First-principles data

We ran r2SCAN meta-GGA on Si-for-Ir substitution at the coincidence-site-lattice interface of IrAl(110) with O-terminated α-quartz SiO2(0001) (one solute atom per 1.27 nm², matched at 10:6 surface cells, rotated by 0°, SiO2 strained by 1.4% and -0.6%) (remark: this method missed its lab check; an idealized interface, with no sites tried inside the SiO2; the partner has distorted; the host has moments that may be an artifact; a lower, rearranged form isn't counted; the conductor would break within itself first; the fracture surfaces are metastable; the bare oxygen-rich face may have a lower form) and found that its solute-induced change in the work of separation per solute atom in the Rice-Wang model, solute on the IrAl side after fracture (negative = embrittling) is 1.18 eV and its solute-induced change in the work of separation per unit area, with the solute left on the IrAl fracture surface is 0.15 J/m^2.

We ran rev-vdW-DF2 on cleavage of SiH2I2* into SiH2I* + I* on a CoSi2(111) slab terminated by Si and pre-covered by 1.8 PF3 per nm² (1.12 nm² cell) (remark: this method missed its lab check on clean surfaces' barriers) and found that its activation barrier relative to the adsorbed reactant is 0.56 eV, its reverse reaction barrier with respect to separately adsorbed products is 1.66 eV and its ΔΔE_TS (covered − clean, each vs. gas phase) is 0.09 eV.

When an In atom (bonded to 6 O; 2.39 Å from the defect) at interstitial H (charge -1; as a hydroxyl; nearest metals In at 2.4 Å, Zn at 2.4 Å, In at 2.5 Å, Ga at 2.6 Å and In at 3.1 Å) in amorphous In-Ga-Zn oxide (In:Ga:Zn = 3:2:1) is calculated with HSE06 on r2SCAN geometries (remark: such values missed their lab check, which had only other elements; a learned potential made the glass; metals trap two of the electrons, and in HSE06 such forms are almost never as stable as charge +1), the ¹¹⁵In NMR quadrupolar coupling parameter C_Q is -231 MHz.

We ran HSE06 hybrid DFT on Si on In's site next to Zn on In's site in bixbyite In2O3 (Ia-3) (charge +1, spin 1/2, on the In site with 6 O at a mean 2.19 Å and the In site with 6 O at a mean 2.19 Å, about C1 symmetry, nucleus: In with 6 O at 2.10 to 2.29 Å, 2.2 Å from the atom with the most spin) (remark: a lower, rearranged state exists; the isotropic part lacks core polarization) and found that its indium-115 isotropic HFC constant is -77.5 MHz and its b(¹¹⁵In) (A∥ = a + 2b) is 0.84 MHz.

When dangling bond on a silicon atom with two nitrogen and one oxygen nearest neighbors, in the vicinity of the Si2N2O/Si(001) interface (3.4 Å into the amorphous Si2N2O from interface 2, total charge 0, reaction: Si• + HF → Si-F + H) is calculated with r2SCAN+rVV10 (remark: one path at one site in one model; the released atom ends up bonded, not free; an end point may not be fully relaxed; more than one step, with one saddle converged; not checked against measurements), the barrier height for the reverse reaction is 2.08 eV.

We ran HISS + transition-state theory with a kT/h prefactor on a Ga dangling bond with two As and one O back-bond near the Al2O3/cation-terminated In0.5Ga0.5As(001) interface (0.5 Å into the In0.5Ga0.5As from interface 2, the lower cation-terminated (001) face of In0.5Ga0.5As against Al2O3, total charge 0, reaction: Ga• + H2S → Ga-SH + H) (remark: one path at one site in one model; the dangling bond's spin starts on another atom; the released atom ends up bonded, not free; not checked against measurements) and found that its lg(kf/s⁻¹), ZPE-corrected, at 125 °C is 2.2 and its lg(kf/s⁻¹), ZPE-corrected, at 400 °C is 6.8.

When Cr diffusion via vacancies in ZrSi2 (Cmcm, #63) (on Zr's site, paired with a vacancy of Zr, axes c < a < b, rich limits set by the pure elements or spontaneous vacancies, ignoring other compounds) is calculated with RPBE on r2SCAN geometries (remark: the same calculation in r2SCAN missed its lab check; may not be converged with the cell's size; an upper bound; diffusion in real samples may be far faster), the activation energy of diffusion with equilibrium vacancies, Zr-rich is 6.79 eV and the activation energy of diffusion with equilibrium vacancies, Si-rich is 5.13 eV.

We ran rev-vdW-DF2 on AlCl3(ads) on (Al,Rh)-terminated RhAl(110) with PF3(ads) already present at 3.0 nm⁻² (1.01 nm² cell) (remark: this method missed its lab check on clean surfaces; it may split as it lands) and found that its ΔE_ads relative to the clean surface (positive = weaker adsorption) is 0.06 eV.

When the reaction MoO2(acac)2(g) + 4 HCOOH(g) → Mo(s) + 11 HCHO(g) + 3 CO(g) (acac: acetylacetonate) is calculated with RPBE//rev-vdW-DF2 (remark: this method missed its lab check, putting depositions too far uphill), the ΔE_rxn (electronic) is 13.41 eV, the ΔG at 200 °C with each gas at 1 bar is 5.39 eV, the ΔG at 300 °C with each gas at 1 bar is 3.96 eV and the ΔG at 400 °C with each gas at 1 bar is 2.54 eV.

When a nearest-neighbor Si_Al–Y_Al pair in corundum (Al2O3) (charge 0, spin 1/2, about C3 symmetry, nucleus: Al with 6 O at 1.77 to 2.11 Å, 2.91 Å from the atom with the most spin, mean of 3 alike) is calculated with PBEsol on HSE06 geometries (remark: this charge is never the stable one), the ²⁷Al CQ is -7.86 MHz and the spin density integrated over the atom's Voronoi cell is 0.000 electrons.

We ran PBEsol on HSE06 geometries on F on O's site next to Ga on Hf's site in HfZrO4 (Pc) (polar orthorhombic phase, Hf and Zr in alternate (001) planes, charge -1, spin 1/2, on the O site with 2 Hf and 1 Zr at a mean 2.11 Å, about C1 symmetry, nucleus: F with 1 Hf at 2.07 Å and 1 Zr at 2.20 Å, part of the defect, 2.54 Å from the atom with the most spin) (remark: this charge is never the stable one; in a test radical the isotropic part was over 25% off the all-electron value) and found that its isotropic ¹⁹F hyperfine coupling constant is 250 MHz and its axial component b of the fluorine-19 hyperfine interaction (A∥ = a_iso + 2b) is 26.2 MHz.

When a nearest-neighbor Ga_Si–S_O pair in α-quartz SiO2 (in its lowest form at each charge) is calculated with DD-r2SCAN (remark: not checked against measurements), the relaxation volume ΔV_rel of the -1 charge state, Fermi energy at the valence band edge is 32.4 Å^3, the Ω_rel for q = -1 with EF at the conduction-band minimum is 11.7 Å^3, the linear strain dependence of the formation energy under in-plane biaxial tension on (001), defect charge -1, Fermi level pinned at the valence band edge is -145 meV/%, the dE_f/dε for uniaxial stress ∥ [100] (ε > 0 in tension, q = -1, EF = E_VBM, min. over orientations) is -97 meV/% and the formation energy change per unit tensile strain under [100] uniaxial stress, highest value over orientations, q = -1, EF at the valence band maximum is -28 meV/%.

When C on O's site next to Si on Zr's site in monoclinic ZrO2 (P21/c) (in its lowest form at each charge) is calculated with HSE06 hybrid DFT (remark: the supercell may bias an open shell's anisotropy; not checked against measurements), the defect level E(+3/+2) − Ev, hydrostatic strain with ΔV/V₀ = -1.5% is 2.750 eV, the defect level E(+3/+2) − Ev, hydrostatic strain with ΔV/V₀ = +1.5% is 2.871 eV, the Fermi level above EV at which the stable charge state changes between +3 and +2, with -2% biaxial strain in the (001) plane is 2.856 eV, the Fermi level above EV at which the stable charge state changes between +3 and +2, with +2% biaxial strain in the (001) plane is 2.814 eV, the ε(+3/+2) − E_VBM under [100] uniaxial stress at -1% strain is 2.831 eV and the ε(+3/+2) − E_VBM under [100] uniaxial stress at +1% strain is 2.782 eV.

When the aqueous cleavage of the Si-Si bond of SiH(OH)2-SiH3 (a cluster model of silicon) by OH⁻ with N(CH3)4⁺ (3 further explicit waters, etchant at 1 mol/L, its parts already together, associative path) is calculated with ωB97M-V/C-PCM//B3LYP-D4 (remark: this method missed its lab check; rough, as its top isn't a saddle), the maximum Gibbs energy rise from the reactants or any minimum to a later transition state at 25 °C is 48.4 kJ mol⁻¹ and the log10 of the Eyring rate constant per bond (s⁻¹) at 25 °C and 1 M preassociated etchant is 4.3.

We ran r2SCAN meta-GGA on a nearest-neighbor C_S–P_S pair in 2H-MoS2 (2H polytype, at the measured lattice, charge -1, C3v symmetry) and found that its average C–Mo bond length over 3 bonds to the defect C is 2.012 Å, its length of the defect's P-C bond is 2.094 Å and its total spin magnetic moment is 0 Bohr magnetons.

When the oxidative attack of Br2 on the Ga–Sb bond of the Ga(OH)2(H2O)–SbH2 cluster model of GaSb in water (3 further explicit waters, etchant at 1 mol/L, an alternative to the lowest path found, one-step oxidation) is calculated with PBE0-D3(BJ)/SMD//B3LYP-D4 (remark: this method missed its lab check; the metal has fewer neighbors than in many solids, so may react far more easily than its film; the metal may hold too few waters; ωB97M-V's barriers on metals are below measured ones), the maximum Gibbs energy rise from the reactants or any minimum to a later transition state at 25 °C is 1.5 kJ mol⁻¹.

When grain-boundary diffusion of Al in the fcc Ir Σ5 (001) twist boundary is calculated with RPBE (remark: the same calculation in r2SCAN missed its lab check), the energy barrier for migration along [310] of the pair formed by Al on an Ir site and an Ir vacancy is 1.04 eV, the energy barrier for migration along [-130] of the pair formed by Al on an Ir site and an Ir vacancy is 1.06 eV, the migration activation energy Em of interstitial(cy) Al parallel to [310] is 1.18 eV and the migration activation energy Em of interstitial(cy) Al parallel to [-130] is 1.16 eV.

We ran PBEsol on r2SCAN+rVV10 geometries on a Wulff-shaped particle of α-PbO2-type (Pbcn) TiO2 (with water at a chemical potential of -1.0 eV from a free molecule's energy at 0 K, from bulk and surface energies alone) (remark: the same calculation in r2SCAN+rVV10 missed its lab check; probably wrong, as the bulk phases come out in the wrong order) and found that its equivalent sphere diameter above which it is more stable than the rutile (P42/mnm) phase (at that phase's density) is 9.2 nm.

We ran PBEsol ΔSCF on r2SCAN+rVV10 geometries on a C atom (bonded to H and 2 C, and to Co of the surface) of intact adsorbed MgCp2 on bare Co(0001) (coverage 1.19 per nm²) (remark: its lab check passed, but had no case like this; partly dissociated, with a bond stretched by over 18%; at best metastable, as a reacted form is lower) and found that its EB(C 1s) (EF = 0, calibrated to one experimental line) is 284.53 eV.

We ran r2SCAN+rVV10 on the reaction Si-N + HBr → Si-Br + H-N of one molecule with one Si-N bond in amorphous Si4O5N2 (at one 1.73 Å bond picked as typical, with the attacked Si bonded to 3 O and 1 N, and the leaving N to 3 Si at angles of 111° and 117° to the bond) (remark: a learned potential made the glass; the attacked bond doesn't fully break) and found that its ZPE correction to the reaction energy (from the gas-phase molecule and pristine glass) is 0.16 eV.

We ran r2SCAN meta-GGA on a Zr_Si center in IrSi (Pnma, #62) and found that its Bader charge on Zr is 1.81 e, its atomic magnetic moment of zirconium is 0 Bohr magnetons, its defect relaxation volume is 10.2 Å^3, its minimum Zr-Ir distance is 2.56 Å and its minimum Zr-Si distance is 2.89 Å.

We ran r2SCAN+rVV10 on a gain peak (mostly the O-H stretch of OH bonded to two Zn) in the infrared difference spectrum (after less before, reacting groups only, field normal to the surface, 20 cm-1 line width) of the step O-H* + O-SiH3* → (O)2SiH2* + H2 (earlier: SiH3(NiPr2) binds at O-H and loses NiPr2 as HNiPr2) on amorphous InGaZnO4 with 6.9 OH per nm² (1.2 nm² cell) (remark: not checked against measurements; one small patch, and a learned potential made the glass; the product may have lower forms) and found that its infrared intensity per cell of a single line as high as the gain peak is 32 km/mol.

When a nearest-neighbor Li_Ga–N_O pair in beta-Ga2O3 (charge +2, spin 1/2, on the Ga site with 4 O at a mean 1.84 Å and the O site with 3 Ga at a mean 1.87 Å, about C1 symmetry, nucleus: O with 1 N at 1.34 Å, 1 Li at 1.88 Å and 1 Ga at 2.15 Å, 1.34 Å from the atom with the most spin) is calculated with PBEsol on HSE06 geometries, the isotropic ¹⁷O hyperfine constant A_iso is -8.29 MHz, the uniaxial hyperfine constant b of the oxygen-17 nucleus (A∥ = a + 2b) is -33.5 MHz, the nuclear quadrupole coupling constant of ¹⁷O is -12.3 MHz and the spin density integrated over the atom's Voronoi cell is 0.194 electrons.

When Bi in solid solution in NiAl (Pm-3m, #221) (rich limits set by the pure elements or spontaneous vacancies, ignoring other compounds) is calculated with optB86b-vdW on r2SCAN geometries (remark: the same calculation in r2SCAN missed its lab check; this route is in doubt), the activation energy for Al-vacancy-mediated diffusion at equilibrium under Ni-rich conditions, referenced to the most stable site is 2.16 eV and the equilibrium activation energy Q for diffusion via Al vacancies in the Al-rich limit, measured from its lowest-energy site is 3.22 eV.